Simulation summary

crystal; symmetry; system; functional; remark; result
BaSrGa3Al; P3m1; Na substituting for Sr, 1 in 4; vdW-DF; doubtful: it includes the strain energy of another functional's geometry; substitutional energy 1.43 eV
ordered In0.25Al0.75P; P3m1; (11-20) face, film thickness 5.9 Å; DFT-PBE; -; E_vac − E_CBM 4.43 eV
GaS; -; Zn_{Ga} in a sheet, site fraction 1/18; PBE0@PBE; -; "calculated largest energy gap near the Fermi level 2.245 eV; calculated ε(lowest unoccupied) − ε(highest occupied) 1.505 eV; net magnetic moment of the simulation cell (spin only) 1 Bohr magnetons; maximum atom-resolved spin moment 0.134 Bohr magnetons"
ordered Sn0.6Si0.35Ge0.05; Pm; -; PET-OMat-S (machine-learned potential); -; ΔHf 0.13 eV per atom
GaAl2InO6; R3; -; vdW-DF-cx; -; average volume per atom 10.0 Å3/atom
ordered Ge0.5Si0.5O2; P-42_1m; (100) face, film thickness 6.5 Å; HSE06@PBE; -; E_vac − E_CBM 4.98 eV
ordered Zr0.5Ti0.5C; P4/mmm; (110) face, film thickness 9.1 Å; DFT (LDA); -; near-Fermi-level density of states (DOS, window half-width ≈ 0.2 eV) 0.183 states/eV per atom
Sr2Ge; Pnma; (010) face, film thickness 5.1 Å; DFT-PBEsol; -; surface energy per unit area 0.47 J/m^2
InGa4As4Sb; R3m; -; PBE+D3(BJ); -; calculated electronic band gap 0.00 eV
BaSrCd4P4; P-1; Se_{P} (site 1 of 2), site fraction 1/12; DFT-r2SCAN; -; "unit cell dimension a 4.439 angstrom; b-axis lattice constant 7.678 angstrom; unit-cell edge length c 8.643 angstrom; mean dopant–neighbour distance over the 4 closest atoms 2.895 angstrom; relative change in volume per atom 1.533 %"
Al3In2Ga3N8; P-4; -; MACE-MPA-0 (machine-learned potential); -; ΔHf -0.69 eV per atom
Sc4InN5; C2/m; -; DFT-PBEsol; -; "unit cell dimension a 10.54 angstrom; b-axis lattice constant 3.193 angstrom; unit-cell edge length c 7.790 angstrom"
B2 HfCo; Pm-3m; (110) face, film thickness 11.0 Å; rev-vdW-DF2; "not the ground state; doubtful: it includes the strain energy of another functional's geometry"; surface energy per unit area 1.90 J/m^2
ordered AlSe0.5S0.5; -; Br_{Se} in a sheet, site fraction 1/9; DFT-HSE06; doubtful; ionization potential (IP) 4.07 eV
AuBr; P4_2/ncm; two-dimensional crystal, 2 monolayers; rev-vdW-DF2; -; E_vac − E_CBM 3.95 eV
Cu2ZnSnSe4; I-42m; Te substituting for Se, 1 in 20; DFT-PBE; doubtful; substitutional energy 0.44 eV